crystal; case; functional; remark; result
F_i defect in amorphous Ga-Zn oxide, cation ratio Ga:Zn = 5:1; fluorine incorporated as fluoride, bridging two gallium atoms at 1.94 and 2.02 Å, defect charge -1; r2SCAN meta-GGA; a learned potential made the glass; "largest harmonic vibrational wavenumber with only the defect atoms free to move 423 cm-1; Bader charge on that F atom -0.78 e"
F_O in amorphous In-Ga-Zn-O (In:Ga:Zn = 1:3:6); q = +1, μ3-fluoride, Zn–F = 1.98, 2.04, 2.23 Å; r2SCAN meta-GGA; a learned potential made the glass; "largest harmonic vibrational wavenumber with only the defect atoms free to move 398 cm-1; Bader charge on that F atom -0.79 e"
interstitial O in amorphous In-Ga-Zn-O with an In:Ga:Zn atomic ratio of 1:2:1; charge -2, as an oxide ion, with O bonded to Ga at 1.80 Å, Ga at 1.91 Å, Zn at 1.97 Å; r2SCAN meta-GGA; a learned potential made the glass; "largest harmonic vibrational wavenumber with only the defect atoms free to move 708 cm-1; Bader charge on that O atom -1.33 e"
Cl on O's site in amorphous InGaZnO4; charge -1, as a chloride ion, with two electrons trapped near it, with Cl bonded to Zn at 2.54 Å, In at 2.59 Å; r2SCAN meta-GGA; "a learned potential made the glass; the ion has left its site, so it's more like an interstitial near a neutral vacancy"; "largest harmonic vibrational wavenumber with only the defect atoms free to move 220 cm-1; Bader charge on that Cl atom -0.67 e"
interstitial Cl in amorphous In-Ga-Zn-O with an In:Ga:Zn atomic ratio of 3:2:1; charge -1, as a chloride ion, with Cl bonded to Ga at 2.33 Å, In at 2.79 Å; r2SCAN meta-GGA; a learned potential made the glass; "largest harmonic vibrational wavenumber with only the defect atoms free to move 275 cm-1; Bader charge on that Cl atom -0.68 e"
interstitial Cl in amorphous In-Ga-Zn oxide (In:Ga:Zn = 1:1:2); charge -1, as a chloride ion, with Cl bonded to Zn at 2.37 Å, In at 2.68 Å; r2SCAN meta-GGA; a learned potential made the glass; "largest harmonic vibrational wavenumber with only the defect atoms free to move 228 cm-1; Bader charge on that Cl atom -0.68 e"
F_O in amorphous In-Ga-Zn-O (In:Ga:Zn = 2:3:1); charge +1, as a fluoride ion, with F bonded to Ga at 2.05 Å, Zn at 2.09 Å, Zn at 2.13 Å, In at 2.42 Å; r2SCAN meta-GGA; "a learned potential made the glass; a lower form of another sort isn't counted"; "largest harmonic vibrational wavenumber with only the defect atoms free to move 327 cm-1; Bader charge on that F atom -0.80 e"
N on O's site in amorphous In-Ga-Zn oxide (In:Ga:Zn = 4:1:1); charge -1, as a nitride ion, with N bonded to Ga at 1.89 Å, Zn at 2.03 Å, In at 2.18 Å, In at 2.23 Å; r2SCAN meta-GGA; a learned potential made the glass; "largest harmonic vibrational wavenumber with only the defect atoms free to move 609 cm-1; Bader charge on that N atom -1.60 e"
water impurity in amorphous Ga2O3 (one extra H2O, in molecular form or as two OH groups); charge 0, as two hydroxyls, with O bonded to Ga at 1.93 Å, Ga at 2.07 Å, Ga at 2.23 Å, and O bonded to Ga at 1.98 Å, Ga at 2.05 Å; r2SCAN meta-GGA; a learned potential made the glass; "largest harmonic vibrational wavenumber with only the defect atoms free to move 3792 cm-1; average net Bader charge on that O -1.27 e"
interstitial O in amorphous In-Ga-Zn oxide (In:Ga:Zn = 5:1:6); charge -2, as an oxide ion, with O bonded to Zn at 1.87 Å, Zn at 1.94 Å, Zn at 1.99 Å, In at 2.40 Å; r2SCAN meta-GGA; a learned potential made the glass; "largest harmonic vibrational wavenumber with only the defect atoms free to move 571 cm-1; Bader charge on that O atom -1.27 e"
N_O in amorphous In-Ga-Zn-O (In:Ga:Zn = 4:2:3); charge -1, as a nitride ion, with N bonded to Ga at 1.86 Å, Zn at 1.99 Å, In at 2.08 Å, In at 2.17 Å; r2SCAN meta-GGA; a learned potential made the glass; "largest harmonic vibrational wavenumber with only the defect atoms free to move 753 cm-1; Bader charge on that N atom -1.54 e"
amorphous indium gallium oxide (1:5 In:Ga) with one O replaced by N; charge -1, as a nitride ion, with N bonded to Ga at 1.82 Å, Ga at 1.83 Å, In at 2.07 Å; r2SCAN meta-GGA; a learned potential made the glass; "largest harmonic vibrational wavenumber with only the defect atoms free to move 779 cm-1; Bader charge on that N atom -1.55 e"
amorphous indium zinc oxide (1:3 In:Zn) with one O replaced by F; charge +1, as a fluoride ion, with F bonded to Zn at 2.04 Å, Zn at 2.11 Å, Zn at 2.30 Å, In at 2.41 Å; r2SCAN meta-GGA; a learned potential made the glass; "largest harmonic vibrational wavenumber with only the defect atoms free to move 298 cm-1; Bader charge on that F atom -0.80 e"
N on O's site in amorphous In-Zn oxide (In:Zn = 2:1); charge -1, as a nitride ion, with N bonded to Zn at 1.91 Å, Zn at 1.98 Å, In at 2.08 Å, In at 2.11 Å; r2SCAN meta-GGA; a learned potential made the glass; "largest harmonic vibrational wavenumber with only the defect atoms free to move 678 cm-1; Bader charge on that N atom -1.52 e"
one absorbed water molecule (undissociated or split into a hydroxyl pair) in an amorphous oxide with cation ratio In:Ga:Zn = 1:4:1; charge 0, as two hydroxyls, with O bonded to Ga at 2.01 Å, In at 2.11 Å, and O bonded to Ga at 1.93 Å, In at 2.33 Å; r2SCAN meta-GGA; a learned potential made the glass; "largest harmonic vibrational wavenumber with only the defect atoms free to move 3681 cm-1; average net Bader charge on that O -1.29 e"
O_i defect in amorphous In-Ga oxide, cation ratio In:Ga = 1:1; charge -2, as an oxide ion, with O bonded to Ga at 1.84 Å, Ga at 1.88 Å, In at 2.37 Å; r2SCAN meta-GGA; a learned potential made the glass; "largest harmonic vibrational wavenumber with only the defect atoms free to move 654 cm-1; Bader charge on that O atom -1.30 e"
F_i defect in amorphous In-Ga oxide, cation ratio In:Ga = 1:2; charge -1, as a fluoride ion, with F bonded to In at 2.11 Å, Ga at 2.12 Å, In at 2.46 Å; r2SCAN meta-GGA; a learned potential made the glass; "largest harmonic vibrational wavenumber with only the defect atoms free to move 423 cm-1; Bader charge on that F atom -0.81 e"
N on O's site in amorphous In-Ga-Zn oxide (In:Ga:Zn = 1:1:4); charge -1, as a nitride ion, with N bonded to Ga at 1.86 Å, Zn at 1.95 Å, Zn at 2.02 Å, In at 2.13 Å; r2SCAN meta-GGA; a learned potential made the glass; "largest harmonic vibrational wavenumber with only the defect atoms free to move 655 cm-1; Bader charge on that N atom -1.56 e"
O_i defect in amorphous In-Zn oxide, cation ratio In:Zn = 1:1; charge -2, as an oxide ion, with O bonded to Zn at 1.95 Å, In at 2.13 Å, In at 2.21 Å, Zn at 2.38 Å; r2SCAN meta-GGA; a learned potential made the glass; "largest harmonic vibrational wavenumber with only the defect atoms free to move 515 cm-1; Bader charge on that O atom -1.30 e"
interstitial F in amorphous In-Ga-Zn oxide (In:Ga:Zn = 2:2:1); charge -1, as a fluoride ion, with F bonded to In at 2.13 Å, In at 2.14 Å; r2SCAN meta-GGA; a learned potential made the glass; "largest harmonic vibrational wavenumber with only the defect atoms free to move 439 cm-1; Bader charge on that F atom -0.80 e"
F_O in amorphous In-Ga-Zn-O (In:Ga:Zn = 3:1:2); charge -1, as a fluoride ion, with two electrons trapped near it, with F bonded to Zn at 2.03 Å, Ga at 2.29 Å, In at 2.29 Å, In at 2.33 Å; r2SCAN meta-GGA; "a learned potential made the glass; in a larger cell the conduction band may take its electrons"; "largest harmonic vibrational wavenumber with only the defect atoms free to move 338 cm-1; Bader charge on that F atom -0.81 e"
O_i in a-In2O3; charge -2, as an oxide ion, with O bonded to In at 2.15 Å, In at 2.17 Å, In at 2.24 Å, In at 2.26 Å; r2SCAN meta-GGA; a learned potential made the glass; "largest harmonic vibrational wavenumber with only the defect atoms free to move 504 cm-1; Bader charge on that O atom -1.30 e"
interstitial F in amorphous In-Ga-Zn-O with an In:Ga:Zn atomic ratio of 2:1:2; charge -1, as a fluoride ion, with F bonded to Ga at 2.09 Å, Zn at 2.10 Å, In at 2.35 Å; r2SCAN meta-GGA; a learned potential made the glass; "largest harmonic vibrational wavenumber with only the defect atoms free to move 377 cm-1; Bader charge on that F atom -0.82 e"
interstitial O in amorphous In-Ga-Zn-O with an In:Ga:Zn atomic ratio of 3:1:1; charge -2, as an oxide ion, with O bonded to In at 2.15 Å, In at 2.23 Å, In at 2.31 Å, In at 2.39 Å; r2SCAN meta-GGA; a learned potential made the glass; "largest harmonic vibrational wavenumber with only the defect atoms free to move 453 cm-1; Bader charge on that O atom -1.31 e"
F on O's site in amorphous In-Ga oxide (In:Ga = 2:1); charge +1, as a fluoride ion, with F bonded to In at 2.21 Å, In at 2.23 Å, In at 2.28 Å; r2SCAN meta-GGA; a learned potential made the glass; "largest harmonic vibrational wavenumber with only the defect atoms free to move 358 cm-1; Bader charge on that F atom -0.80 e"
one added water molecule (whole or as two hydroxyls) in amorphous Ga-Zn oxide (Ga:Zn = 2:1); charge 0, as two hydroxyls, with O bonded to Zn at 1.99 Å, Zn at 2.00 Å, Zn at 2.18 Å, and O bonded to Zn at 2.01 Å, Zn at 2.04 Å, Ga at 2.12 Å; r2SCAN meta-GGA; a learned potential made the glass; "largest harmonic vibrational wavenumber with only the defect atoms free to move 3404 cm-1; average net Bader charge on that O -1.29 e"
interstitial O in amorphous In-Ga-Zn-O with an In:Ga:Zn atomic ratio of 1:3:2; charge -2, as an oxide ion, with O bonded to Zn at 1.89 Å, Zn at 1.92 Å, In at 2.14 Å; r2SCAN meta-GGA; a learned potential made the glass; "largest harmonic vibrational wavenumber with only the defect atoms free to move 640 cm-1; Bader charge on that O atom -1.28 e"
F_i defect in amorphous Ga-Zn oxide, cation ratio Ga:Zn = 1:1; q = -1, Ga–F–Zn bridging fluoride, 1.87 Å to Ga and 2.15 Å to Zn; r2SCAN meta-GGA; a learned potential made the glass; "largest harmonic vibrational wavenumber with only the defect atoms free to move 460 cm-1; Bader charge on that F atom -0.79 e"
O_i defect in amorphous In-Zn oxide, cation ratio In:Zn = 5:1; charge -2, as an oxide ion, with O bonded to Zn at 2.14 Å, In at 2.20 Å, In at 2.23 Å, In at 2.27 Å; r2SCAN meta-GGA; a learned potential made the glass; "largest harmonic vibrational wavenumber with only the defect atoms free to move 456 cm-1; Bader charge on that O atom -1.30 e"
F on O's site in amorphous In-Ga-Zn oxide (In:Ga:Zn = 2:1:1); charge +1, as a fluoride ion, with F bonded to Zn at 2.12 Å, In at 2.14 Å, In at 2.31 Å; r2SCAN meta-GGA; a learned potential made the glass; "largest harmonic vibrational wavenumber with only the defect atoms free to move 416 cm-1; Bader charge on that F atom -0.81 e"
Cl on O's site in amorphous In-Ga-Zn oxide (In:Ga:Zn = 10:1:1); charge +1, as a chloride ion, with Cl bonded to Ga at 2.27 Å, Zn at 2.34 Å; r2SCAN meta-GGA; a learned potential made the glass; "largest harmonic vibrational wavenumber with only the defect atoms free to move 295 cm-1; Bader charge on that Cl atom -0.63 e"
O_i defect in amorphous In-Zn oxide, cation ratio In:Zn = 1:2; charge -2, as an oxide ion, with O bonded to In at 2.10 Å, In at 2.15 Å, In at 2.21 Å; r2SCAN meta-GGA; a learned potential made the glass; "largest harmonic vibrational wavenumber with only the defect atoms free to move 522 cm-1; Bader charge on that O atom -1.29 e"